Computed values

Task: estimate the r2SCAN+rVV10 result for Ruddlesden-Popper Cs$_{2}$CdCl$_{4}$.
Answer: dE_g/dP 10.6 meV/GPa, calculated hydrostatic deformation potential of the gap (dE_g/dlnV) -0.25 eV, calculated hydrostatic deformation potential of the lowest direct gap (dE/d ln V) -2.52 eV and bulk modulus under hydrostatic loading 23.6 GPa

Q: What does DFT (r2SCAN) give for K$_{2}$NaCo(CN)$_{6}$ (space group P2$_{1}$/c, no. 14)?
A: The dE_g/dP is 37.6 meV/GPa, the calculated hydrostatic deformation potential of the gap (dE_g/dlnV) is -0.76 eV, the calculated hydrostatic deformation potential of the lowest direct gap (dE/d ln V) is -0.83 eV and the bulk modulus under hydrostatic loading is 20.3 GPa.

Q: What does r2SCAN+rVV10 give for C$_{15}$H$_{12}$N$_{2}$OS (space group P$\bar{1}$, no. 2)?
A: The dE_g/dP is -110 meV/GPa, the calculated hydrostatic deformation potential of the gap (dE_g/dlnV) is 1.30 eV, the calculated hydrostatic deformation potential of the lowest direct gap (dE/d ln V) is 1.25 eV and the bulk modulus under hydrostatic loading is 11.7 GPa.

Task: estimate the r2SCAN+U result for Sc$_{2}$AlMoO$_{6}$ (scandium aluminum molybdenum oxide) (space group R3, no. 146).
Answer: dE_g/dP -8.7 meV/GPa, calculated hydrostatic deformation potential of the gap (dE_g/dlnV) 1.75 eV, calculated hydrostatic deformation potential of the lowest direct gap (dE/d ln V) 1.44 eV, d ln M/d ln V 0.15 and bulk modulus under hydrostatic loading 202 GPa